Simulation summary

Task: estimate the BEEF-vdW result for a phosphorus substitutional on sulfur (P<sub>S</sub>) (site 2 of 6) in monoclinic ScAs<sub>3</sub>S<sub>6</sub> (space group P2<sub>1</sub>/m, no. 11) (1/24 substitution).
Answer: net spin moment of the cell 0.998 μB and largest spin moment on one atom 0.284 μB

Task: estimate the revTPSS result for the trigonal Rb<sub>2</sub>LiIrH<sub>6</sub>(11-20) surface (space group P-3m1, no. 164) (film thickness 11.8 Å).
Answer: electron affinity 1.45 eV

Task: estimate the r2SCAN result for a neutral vacant oxygen site (Va<sub>O</sub>) in cubic Sr<sub>2</sub>FeTaO<sub>6</sub> (space group Fm-3m, no. 225) (30-atom supercell) (remark: not the ground state).
Answer: net spin moment of the cell 13 μB

Task: estimate the mBEEF result for rhombohedral Ba<sub>3</sub>Y<sub>4</sub>O<sub>9</sub> (space group R3, no. 146) (remark: doubtful: it includes the strain energy of another functional's geometry).
Answer: energy of formation -3.52 eV/atom